Calculated properties

* MoOBr₂* on Si-terminated t-MoSi₂(112): detailed balance with unit sticking on RPBE//rev-vdW-DF2 (remark: the same calculation in rev-vdW-DF2 missed its lab check on binding energies; some starts fell apart, so it may be short-lived) log10 of the thermal desorption rate constant k_des in s⁻¹ at 200 °C -9.1, log10 of the thermal desorption rate constant k_des in s⁻¹ at 300 °C -4.3, log10 of the thermal desorption rate constant k_des in s⁻¹ at 400 °C -0.9
* amorphous HfO₂ film on a monolayer of MoS₂, Hf atom (bonded to 5 O at 1.96 to 2.11 Å; 3.3 Å from the defect's centre; 2.1 Å into the amorphous HfO2 from the interface) at an O dangling bond (backed by one Hf) (charge +1; 2.4 Å into the amorphous HfO2 from the interface) in a stack: HSE06 ΔSCF on HSE06+D3(BJ) geometries (remark: atoms' shifts narrowly missed their lab check; one small model of the interface; atoms move off their sites; the frozen core made Hf's shifts 21% too large in test molecules) Hf 4f core-level shift with respect to the mean binding energy in the interior of a-HfO₂ without the defect -0.16 eV
* clean Si(100)-p(2×2) with buckled dimers, Si atom (bonded to H and 3 C) of intact adsorbed SiHMe3, coverage 0.85 per nm²: r²SCAN ΔSCF on r²SCAN+rVV10 geometries (remark: not checked against measurements; less sure, as electrons probably drifted into a level that the hole pulls down) core-level Si 2p3/2 binding-energy shift (relative to Si bonded to H and 3 C in gaseous SiHMe3) 0.02 eV, final-state (screening) part of the Si 2p3/2 shift (relative to Si bonded to H and 3 C in gaseous SiHMe3) -2.12 eV
* MeSO3H adsorbed on hydroxylated anatase TiO2(001), with 4.7 terminal OH per nm², coverage 0.78 per nm², intact: r²SCAN+rVV10 (remark: the real surface's reconstruction is left out; at best metastable, as a reacted form is lower in r2SCAN+rVV10) shortest O-H···O hydrogen bond length, from the adsorbate's H to the acceptor 1.51 Å, largest change in O-H bond length on adsorption 0.061 Å, largest change in S-O bond length on adsorption -0.060 Å
* initially bare Ni(111), after adsorbing 4.8 Cl per nm², 0.62 nm² cell: r²SCAN+rVV10 (remark: from a provisional projection; its electronic state is in doubt) ICOHP averaged over the bonds from added Cl in a face-centred cubic (fcc) hollow to its 3 Ni neighbours -1.55 eV, average Cl-Ni bond order (ICOBI) for added Cl at an fcc hollow site bonded to 3 Ni 0.22
* amorphous Al₂O₃ with 7.2 OH/nm², reaction Ru(cymene)(chd) → Ru(cymene)* + chd (Ru(cymene)(chd) = (1,3-cyclohexadiene)(p-cymene)ruthenium), 1.11 nm² cell, gas at 10 Pa: transition-state theory on HSE06-D3(BJ)//r²SCAN+rVV10 (remark: r2SCAN+rVV10 missed its lab check on sticking probabilities; a lower path may exist; crowded by its periodic images; includes a surface proton's move; one patch of a glass that a learned potential made; the products lie above the transition state; the saddle may be that of another motion; the slab has a lower form; with estimated vibrations) log10[k(250 °C)/s⁻¹] for the adsorbed precursor state reacting -3.1
* mitrofanovite Pt₃Te₄, r2SCAN structure: LAK + Boltzmann transport with a constant mean free path (remark: not checked against measurements; without dispersion, so weakly bound layers or chains may lie too far apart) [ρ(B) − ρ(0)]/ρ(0) (orbital, B ⊥ J, mean of three axes, Bλ = 100 T nm) 1.2 %, [ρ(B) − ρ(0)]/ρ(0) (orbital, B ⊥ J, mean of three axes, Bλ = 1000 T nm) 43 %, longitudinal orbital MR (three-axis average, field × mean free path = 100 T nm) 1.3 %, longitudinal orbital MR (three-axis average, field × mean free path = 1000 T nm) 45 %
* amorphous HfO₂ with 6.7 OH/nm², reaction O-H* + HfI4 → O-HfI3* + HI at a full inhibitor layer of butylphosphonic acid (bound by BuPO3H2 + OH* → PC4H10O3* + H2O; 3.3 per nm²), less one molecule per cell,, 1.19 nm² cell, gas at 10 Pa: transition-state theory on ωB97M-V//r²SCAN+rVV10 (remark: not checked against measurements; from a constrained structure, not a true saddle; one patch of a glass that a learned potential made; the products lie above the transition state; with estimated vibrations) log10(net TOF / s⁻¹) at 150 °C, without competing reactions -0.5, log10(net TOF / s⁻¹) at 250 °C, without competing reactions 2.1, log10(net TOF / s⁻¹) at 350 °C, without competing reactions 3.5